Q: What does r2SCAN-D4//PBE0-D3(BJ) give for the gas-phase reaction Si(NEtMe)4 + HF → SiF(NEtMe)3 + HNEtMe (remark: not checked against measurements; the barrier from the reactants' complex may be much higher)?
A: The ΔH‡ (298 K), one step, relative to separated reactants is 24.6 kJ mol⁻¹.

Task: estimate the ωB97M-V//ωB97X-D3(BJ) result for gaseous Ti(NEt2)2⁺ (rearranged, cation of: bis(diethylamido)titanium).
Answer: ground-state 2S + 1 value 2

Q: What does LAK ΔSCF on r2SCAN geometries give for a Mo atom (bonded to 1 O at 2.32 Å, 8 Mo at 2.57 to 3.19 Å and 1 Hf at 3.46 Å; in the electrode's outer plane) in a stack of monoclinic HfO2(010) between Mo(110) electrodes (remark: atoms' shifts narrowly missed their lab check; one small model of the interface)?
A: The binding energy of the molybdenum 3d5/2 core level from the Fermi energy, calibrated using one experimental line is 228.03 eV and the Mo 3d chemical shift from the mean binding energy in the electrode interior is -0.15 eV.

Q: What does PBE0-D3(BJ)/SMD//B3LYP-D4 with no outer waters give for the aqueous conversion of [Fe(C3H3O4)(H2O)5]²⁺ (octahedral, sextet, ligand bound by 1 carboxyl O, protonated at carboxyl O) to [Fe(C3H3O4)(H2O)4]²⁺ (octahedral, sextet, ligand bound by 2 carboxyl O, protonated at carboxyl O) (balanced by liquid water; ligand, in any protonation state: malonate) (remark: not checked against measurements)?
A: The standard Gibbs energy difference (products − reactants) at 25 °C is -0.2 kJ mol⁻¹.

Q: What does scalar-relativistic r2SCAN give for a pair of neutral Fe and Te atoms in vacuum (lowest-lying electronic state obtained)?
A: The energy separation of the two lowest-lying electronic configurations found at an internuclear distance of 1.6 Å is 0.18 eV, the energy separation of the two lowest-lying electronic configurations found at an internuclear distance of 1.8 Å is 0.21 eV, the energy separation of the two lowest-lying electronic configurations found at an internuclear distance of 2 Å is 0.13 eV and the energy separation of the two lowest-lying electronic configurations found at an internuclear distance of 2.2 Å is 0.07 eV.

Task: estimate the r2SCAN meta-GGA result for the nearest metal to an H on metal at an O vacancy holding one H (charge -1; with two electrons trapped on metals) in amorphous InGaZnO4 of low density (5.53 g/cm³) (remark: such values missed their lab check; a learned potential made the glass; some sites may ionize in a larger cell; some sites aren't minima in HSE06; some sites include a lasting rearrangement of the glass; most sites are probably less stable than at charge +1).
Answer: ⁷¹Ga QCC magnitude (C_Q), avg. of 14 sites where the metal is Ga 20.0 MHz, ⁷¹Ga nuclear quadrupole coupling constant C_Q (smallest absolute value, 14 sites with Ga in that position) 11.0 MHz, maximum absolute ⁷¹Ga quadrupolar coupling constant C_Q among 14 sites where that atom is Ga 33.7 MHz and ⁷¹Ga NMR C_Q magnitude spread (1σ, 14 sites where that atom is Ga) 6.2 MHz

Task: estimate the r2SCAN+rVV10 result for the reaction CuCl2(N2H4)* → CuCl2(N2H4)(g) at the added Cu atom (originally bonded to 3 Cu) on Cu(111) with a single adatom (surface area of 1.37 nm² per cell) (remark: not checked against measurements).
Answer: energy change on desorption of the etch product 3.27 eV

Task: estimate the LC-ωPBE-D3(BJ)/SMD//B3LYP-D4 with no outer waters result for the reaction [Cu(C6H4O2)(H2O)2] + C6H4O2²⁻ ⇌ [Cu(C6H4O2)2]²⁻ + 2 H2O in aqueous solution (ligand, in any protonation state: catecholate) (remark: the same calculation in ωB97M-V/SMD missed its lab check; the method's mean absolute error on like measurements is 8.8 log units; a ligand is largely a radical, so the oxidation state is only formal).
Answer: lg K for complex formation at 25 °C 27.9

Task: estimate the HSE06 on r2SCAN geometries result for an H atom (neighbours Ga at 1.63 Å (which has 3 O), Zn at 1.83 Å (3 O); nearest O at 2.60 and 2.64 Å) at an O vacancy holding one H (charge +1; as H on metal; the missing O was bonded to 2 Ga and 2 Zn; nearest metals Ga at 1.8 Å, Zn at 2.0 Å, Ga at 2.5 Å, Zn at 2.7 Å and Zn at 2.9 Å) in amorphous oxide of Ga and Zn in the atomic ratio 1:1 (remark: such values missed their lab check, which had only other elements; a learned potential made the glass).
Answer: ²H quadrupolar coupling constant (C_Q) 0.064 MHz and quadrupolar asymmetry parameter η_Q 0.34

Task: estimate the ωB97M-V//ωB97X-D3(BJ) result for the gas-phase dissociation Pt(MeCp)Me2⁺ → PtMe2⁺ + MeCp (remark: not checked against measurements).
Answer: energy change on dissociation at 0 K 3.91 eV

Q: What does RPBE-D3//r2SCAN+rVV10 give for HBr adsorbed at the hydroxylated (111) facet of bixbyite-structured In2O3 bearing 3.4 bridging OH groups per nm² (coverage 0.56 per nm², reacted: split into Br (on In) and H (on O), 1 Br-H bond opened) (remark: not checked against measurements; other products may be lower)?
A: The adsorption energy of the reacted state relative to the gas-phase molecule (negative if exothermic) is -1.80 eV.

Q: What does GGA-PBEsol give for H atoms randomly occupying interstitial sites in WSi2 (tungsten disilicide) (I4/mmm) (5.8 for every 100 atomic sites of the perfect crystal)?
A: The atomic RMSD from ideal lattice sites is 0.06 Å, the largest principal strain against the perfect crystal at equal volume (in any cell, uncertain by up to 2 points) is 0.2 %, the average number of Si neighbors per interstitial atom is 2 and the average number of W neighbors per interstitial atom is 2.

Task: estimate the ωB97M-V/SMD//B3LYP-D4 result for the aqueous cleavage of the B-O bond of [BF3-OH]⁻ by HF with H3O⁺ (direct reaction with 1 M pre-associated etchant without forming an adduct, 3 extra explicit solvent waters) (remark: this method missed its lab check).
Answer: free energy of activation ΔG_act (25 °C, max. rise from reactants or any prior minimum) 75.2 kJ mol⁻¹ and log10 of the Eyring rate constant per bond (s⁻¹) at 25 °C and 1 M preassociated etchant -0.4

Task: estimate the r2SCAN + T-matrix and Boltzmann transport result for Zn on B's site in BN (F-43m) (charge +1, 2 unpaired electrons, no free-carrier scattering, 1e20 defects/cm³) (remark: this method missed its lab check on dopants that give free carriers; the defect's scattering is probably a little low; leaves out scattering by the defect's spin or reorientation; rough, as its spin state depends on the k-points; sensitive to a small gap between the defect's levels).
Answer: κ_L (300 K, boundary MFP 20 nm) 54.2 W/mK, κ_L (300 K, boundary MFP 100 nm) 124 W/mK and κ_L (300 K, boundary MFP 1000 nm) 202 W/mK

Q: What does r2SCAN meta-GGA give for a Zn atom (bonded to 5 O; 3.36 Å from the defect) at an O vacancy (charge +2; the missing O was bonded to 3 In and 2 Zn; nearest metals Zn at 2.2 Å, In at 2.4 Å, In at 2.4 Å, Zn at 2.4 Å and In at 2.6 Å) in amorphous oxide of In and Zn in the atomic ratio 1:2 (remark: not checked against measurements; a learned potential made the glass; without the cell's charged background, about 0.2 eV higher per unit of positive charge; with the core hole its sign may differ)?
A: The initial-state ΔBE(Zn 1s) vs. the Zn mean in the defect-free film is 0.09 eV and the initial-state Zn 1s core-level shift (CLS) from the same atom's binding energy in the pristine structure is 0.05 eV.

Q: What does r2SCAN meta-GGA give for the four-layer ABC-stacked (cubic) inclusion on (0001) in CdS (cadmium sulfide) (P6_3mc) (two interfaces together, periodic repeat of 54 Å) (remark: not checked against measurements)?
A: The theoretical bandgap of the fault-free crystal is 1.640 eV.